First-principles data

| formula | case | functional | remark | result |
|---|---|---|---|---|
| amorphous In-Zn-O with In:Zn = 1:3 | O atom (bonded to 2 In and 2 Zn; 2.58 Å from the defect) at an O vacancy holding one H (charge -1; as H on metal; the missing O was bonded to 2 In and 2 Zn; nearest metals Zn at 1.9 Å, In at 1.9 Å, Zn at 2.1 Å, In at 2.4 Å and Zn at 2.7 Å) | r2SCAN | such values missed their lab check; a learned potential made the glass; it may ionize in a larger cell; metals trap two of the electrons, and in HSE06 such forms are almost never as stable as charge +1 | quadrupole coupling C_Q of ¹⁷O 3.61 MHz; field-gradient asymmetry η 0.66 |
| non-crystalline In$_{2}$O$_{3}$ | O atom (bonded to 3 In; 3.58 Å from the defect) at an O vacancy (charge 0; the missing O was bonded to 4 In; nearest metals In at 1.8 Å, In at 1.9 Å, In at 2.2 Å, In at 2.9 Å and In at 3.5 Å) | HSE06 on r2SCAN geometries | such values missed their lab check; a learned potential made the glass; it may ionize in a larger cell | quadrupole coupling C_Q of ¹⁷O 5.42 MHz |
| amorphous In-Ga-Zn oxide (In:Ga:Zn = 2:1:3) | O atom (bonded to 2 In, 1 Ga and 1 Zn; 3.90 Å from the defect) at interstitial H (charge -1; as H on metal; nearest metals Ga at 1.6 Å, In at 2.1 Å, In at 2.9 Å, Zn at 3.4 Å and Ga at 3.7 Å) | HSE06 on r2SCAN geometries | such values missed their lab check; a learned potential made the glass; usually not the lowest form at this charge; includes a lasting rearrangement of the glass; the sign means little, as η is near 1 | quadrupole coupling C_Q of ¹⁷O -2.41 MHz |
| amorphous In-Zn-O with In:Zn = 1:2 | O atom (bonded to 1 In and 3 Zn at 1.92 to 2.10 Å), defect-free, quenched sample 5 | LAK on r2SCAN geometries | such values missed their lab check; a learned potential made the glass | quadrupole coupling C_Q of ¹⁷O -2.47 MHz |